Within GGA-PBEsol, a C$_{Si}$ center (next to 4 Mo, 2 Si and 4 Ti) in Ti$_4$Mo$_2$Si$_5$ in C2/c, No. 15 (substitution level 1/20) is found to have a substitution energy E$_{sub}$ of 3.37 eV.